r2SCAN gives MgB$_{2}$C$_{2}$ (Pnnm) (+1.8% shear strain between [010] and [001]) a min. optical phonon freq. at Γ (imag. as negative) of 151.6 cm-1, a direction-averaged optical dielectric constant of 7.714 and an isotropically averaged refractive index n(λ → ∞) of 2.777.
PET-MAD-S 1.6 (machine-learned potential) predicts that Mg$_{3}$Te$_{2}$Cl$_{2}$ (I2$_{1}$3) has a Voigt–Reuss–Hill shear modulus of 11.13 GPa, a Hill-averaged Young's modulus of 30.21 GPa, an elastic constant C$_{11}$ of 52.32 GPa, an elastic constant C$_{12}$ of 26.88 GPa, an elastic constant C$_{44}$ of 10.18 GPa and a Poisson's ratio (Voigt–Reuss–Hill average) of 0.358.
MACE-MPA-0 (machine-learned potential) gives ordered Cd$_{0.2}$Hg$_{0.8}$Se (I$\bar{4}$) a min. optical phonon freq. at Γ (imag. as negative) of 21.81 cm-1.
HSE06 gives Sr$_{4}$Sc$_{4}$In$_{3}$Ga (I4mm) a Γ-point frequency of the computational cell's topmost phonon branch of 234.4 cm-1 and a mixing energy relative to SrScIn and SrScGa in the P4/nmm structure of 3.815 meV per atom.
HISS predicts that Ra2SrCaBr8 (C2/m) (+3% uniaxial strain along [010], other dimensions held) has a computed smallest direct gap of 5.731 eV, an E(ε) − E(0) of 3.621 meV per atom and a uniaxial stress (+ tensile, − compressive) of 1.030 GPa.
HSE06 predicts that Co$_{2}$C (Pnnm) (-2.25% biaxial strain in the (001) plane) (remark: without LO-TO splitting) has a maximum zone-center phonon frequency (no LO-TO splitting) of 729 cm-1.
PBEsol gives ordered Mg$_{0.25}$Cd$_{0.75}$S (C2/m) a volume of 19.2 Å³/atom.
optB86b-vdW predicts that InSbS3 (Cmc21) has an E$_{f}$ of -0.51 eV per atom.
PBEsol predicts that CdAl$_{2}$S$_{4}$ (P$\bar{4}$2m) has an E$_{f}$ of -0.96 eV per atom.
MS-PBEl predicts that NbMo2Ir (Ama2) has an E$_{f}$ of -0.23 eV per atom.
r2SCAN gives AgO (P4$_{2}$/mmc) an electronic DOS in a window of about ±0.2 eV centered on the Fermi energy of 0.436 states/eV per atom, a mean magnitude of the group velocity on the Fermi surface of 3.571 10⁵ m/s, a directionally averaged bare plasma frequency of 3.316 eV, an ab-plane unscreened plasma frequency of 2.900 eV, a bare c-axis plasma frequency ω$_{p}$,c of 4.021 eV and a ρ$_{0λ}$ averaged over transport directions of 17.87 10⁻¹⁶ Ω m².
LDA predicts that ZnO (F$\bar{4}$3m) (-1.6% uniaxial strain along [110]) has an E(ε) − E(0) of 1.060 meV per atom and a uniaxial stress (+ tensile, − compressive) of -1.837 GPa.
PBEsol predicts that KSr$_{2}$O$_{6}$I (R$\bar{3}$) has a volume of 15.4 Å³/atom.
PET-MAD-S 1.6+D3(BJ) (machine-learned potential) gives CdMg$_{6}$S$_{7}$ (R3m) (remark: without LO-TO splitting) a maximum zone-center phonon frequency (no LO-TO splitting) of 426 cm-1.
MVS predicts that VCl2 (C2/m) has a magnetic moment per atom of 0.00 μ_B/atom.
PET-OMAD-S (machine-learned potential) gives RbKZn$_{2}$Sb$_{2}$ (P$\bar{3}$m1) a Voigt–Reuss–Hill shear modulus of 19.32 GPa, a Hill-averaged Young's modulus of 46.91 GPa, an elastic constant C$_{11}$ of 84.49 GPa, an elastic constant C$_{12}$ of 24.47 GPa, an elastic constant C$_{13}$ of 7.54 GPa and an elastic constant C$_{33}$ of 32.01 GPa.